Formula & Symmetry & Theory & Result \\
\hline
tetragonal Au$_{2}$PdSn & I$\bar{4}$m2 & r2SCAN & electrons per atom (filled shells, Sn 5p) 2.7; band centre from the Fermi level (filled shells, Sn 5p) -4.28 eV \\
orthorhombic HfCoP & Pnma & r2SCAN & electrons per atom (filled shells, Hf 5d) 3.3; band centre from the Fermi level (filled shells, Hf 5d) -3.43 eV; electrons per atom (filled shells, Co 3d) 8.0; band centre from the Fermi level (filled shells, Co 3d) -2.08 eV; electrons per atom (filled shells, P 3p) 3.7; band centre from the Fermi level (filled shells, P 3p) -5.35 eV \\
hexagonal DyMg$_{2}$Cu$_{9}$ & P6$_{3}$/mmc & r2SCAN & electrons per atom (filled shells, Dy 5d) 2.5; band centre from the Fermi level (filled shells, Dy 5d) -2.86 eV; electrons per atom (filled shells, Cu 3d) 9.8; band centre from the Fermi level (filled shells, Cu 3d) -3.21 eV \\
Ac2CuPdO6 & P21/c & r2SCAN+U & electrons per atom (filled shells, Ac 5f) 0.4; band centre from the valence band top (filled shells, Ac 5f) -2.50 eV; electrons per atom (filled shells, O 2p) 4.8; band centre from the valence band top (filled shells, O 2p) -2.38 eV \\
tetragonal MnCuAl & P4/nmm & r2SCAN & electrons per atom (filled shells, Mn 3d) 5.7; band centre from the Fermi level (filled shells, Mn 3d) -2.90 eV; electrons per atom (filled shells, Cu 3d) 9.7; band centre from the Fermi level (filled shells, Cu 3d) -3.66 eV; electrons per atom (filled shells, Al 3p) 2.7; band centre from the Fermi level (filled shells, Al 3p) -4.01 eV \\
monoclinic BiMgTaO$_{5}$ & P2$_{1}$/c & r2SCAN & electrons per atom (filled shells, Bi 6s) 1.7; band centre from the valence band top (filled shells, Bi 6s) -7.74 eV; electrons per atom (filled shells, Bi 6p) 1.3; band centre from the valence band top (filled shells, Bi 6p) -3.29 eV; electrons per atom (filled shells, Ta 5d) 2.5; band centre from the valence band top (filled shells, Ta 5d) -3.33 eV \\
K4Co(PO4)2 & C2/m & r2SCAN+U & electrons per atom (filled shells, O 2p) 5.1; band centre from the valence band top (filled shells, O 2p) -2.93 eV \\
Mg2Ir2Sn & C2/c & r2SCAN & electrons per atom (filled shells, Ir 5d) 8.4; band centre from the Fermi level (filled shells, Ir 5d) -2.58 eV; electrons per atom (filled shells, Sn 5s) 1.5; band centre from the Fermi level (filled shells, Sn 5s) -8.06 eV; electrons per atom (filled shells, Sn 5p) 3.1; band centre from the Fermi level (filled shells, Sn 5p) -3.82 eV \\
orthorhombic barium fluoride & - & r2SCAN & electrons per atom (filled shells, Ba 5p) 5.9; band centre from the valence band top (filled shells, Ba 5p) -8.31 eV; electrons per atom (filled shells, F 2p) 5.8; band centre from the valence band top (filled shells, F 2p) -0.76 eV \\
C14 MgIr$_{2}$ & - & r2SCAN & electrons per atom (filled shells, Ir 5d) 8.1; band centre from the Fermi level (filled shells, Ir 5d) -3.30 eV \\
Pd13Pt2 & P-1 & r2SCAN & electrons per atom (filled shells, Pd 4d) 9.2; band centre from the Fermi level (filled shells, Pd 4d) -2.64 eV; electrons per atom (filled shells, Pt 5d) 8.9; band centre from the Fermi level (filled shells, Pt 5d) -3.09 eV \\
monoclinic NH$_{4}$V(NH$_{3}$)O(PO$_{4}$) & P2$_{1}$ & r2SCAN+U+rVV10 & electrons per atom (filled shells, V 3d) 3.0; band centre from the valence band top (filled shells, V 3d) -3.05 eV; electrons per atom (filled shells, P 3p) 1.0; band centre from the valence band top (filled shells, P 3p) -6.21 eV; electrons per atom (filled shells, O 2p) 5.0; band centre from the valence band top (filled shells, O 2p) -3.85 eV \\
BiMgO2F & P4mm & r2SCAN & electrons per atom (filled shells, F 2p) 5.8; band centre from the valence band top (filled shells, F 2p) -3.04 eV \\
trigonal FrCm(SO$_{4}$)$_{2}$ & P$\bar{3}$ & r2SCAN & electrons per atom (filled shells, O 2p) 4.9; band centre from the valence band top (filled shells, O 2p) -3.07 eV \\
RbLiFe2Cl8 & C2/m & r2SCAN+U+rVV10 & electrons per atom (filled shells, Rb 4p) 6.0; band centre from the valence band top (filled shells, Rb 4p) -8.61 eV; electrons per atom (filled shells, Fe 3d) 5.8; band centre from the valence band top (filled shells, Fe 3d) -5.27 eV; electrons per atom (filled shells, Cl 3p) 5.6; band centre from the valence band top (filled shells, Cl 3p) -1.43 eV \\
cubic MgRuRhSn & F$\bar{4}$3m & r2SCAN & electrons per atom (filled shells, Sn 5p) 2.8; band centre from the Fermi level (filled shells, Sn 5p) -3.84 eV \\
monoclinic Ag$_{4}$OF$_{3}$ & C2/m & r2SCAN & electrons per atom (filled shells, Ag 4d) 9.8; band centre from the Fermi level (filled shells, Ag 4d) -2.30 eV; electrons per atom (filled shells, O 2p) 5.0; band centre from the Fermi level (filled shells, O 2p) -3.06 eV; electrons per atom (filled shells, F 2p) 5.7; band centre from the Fermi level (filled shells, F 2p) -4.53 eV \\
monoclinic Y$_{3}$Si$_{2}$S$_{8}$Br & C2/c & r2SCAN & electrons per atom (filled shells, Y 4d) 1.6; electrons per atom (filled shells, Si 3p) 2.2; electrons per atom (filled shells, S 3p) 4.7; band centre from the valence band top (filled shells, S 3p) -2.30 eV; electrons per atom (filled shells, Br 4p) 5.4; band centre from the valence band top (filled shells, Br 4p) -1.48 eV \\
Fe6NiGe & C2/m & r2SCAN & electrons per atom (filled shells, Ge 4p) 3.4; band centre from the Fermi level (filled shells, Ge 4p) -4.68 eV \\
orthorhombic Pt$_{4}$Cu$_{5}$Ag & Pmmm & r2SCAN & electrons per atom (filled shells, Pt 5d) 9.2; band centre from the Fermi level (filled shells, Pt 5d) -2.98 eV; electrons per atom (filled shells, Cu 3d) 9.7; band centre from the Fermi level (filled shells, Cu 3d) -2.34 eV; electrons per atom (filled shells, Ag 4d) 9.8; band centre from the Fermi level (filled shells, Ag 4d) -4.89 eV \\
Pt6Zn5Al & Immm & r2SCAN & electrons per atom (filled shells, Pt 5d) 9.3; band centre from the Fermi level (filled shells, Pt 5d) -3.69 eV; electrons per atom (filled shells, Zn 3d) 10; band centre from the Fermi level (filled shells, Zn 3d) -7.59 eV; electrons per atom (filled shells, Al 3p) 2.5; band centre from the Fermi level (filled shells, Al 3p) -5.00 eV \\
orthorhombic Ca$_{2}$Pt$_{4}$Al$_{3}$ & Cmce & r2SCAN & electrons per atom (filled shells, Pt 5d) 9.2; band centre from the Fermi level (filled shells, Pt 5d) -3.65 eV; electrons per atom (filled shells, Al 3p) 2.3; band centre from the Fermi level (filled shells, Al 3p) -3.70 eV \\
tetragonal Y$_{2}$CoIr$_{3}$P$_{4}$ & P$\bar{4}$m2 & r2SCAN & electrons per atom (filled shells, Y 4d) 2.2; band centre from the Fermi level (filled shells, Y 4d) -3.13 eV; electrons per atom (filled shells, Co 3d) 7.9; band centre from the Fermi level (filled shells, Co 3d) -2.07 eV; electrons per atom (filled shells, Ir 5d) 7.9; band centre from the Fermi level (filled shells, Ir 5d) -3.91 eV \\
orthorhombic BaSnBi & Cmcm & r2SCAN+rVV10 & electrons per atom (filled shells, Bi 6s) 1.8; band centre from the Fermi level (filled shells, Bi 6s) -10.55 eV; electrons per atom (filled shells, Bi 6p) 4.0; band centre from the Fermi level (filled shells, Bi 6p) -1.89 eV \\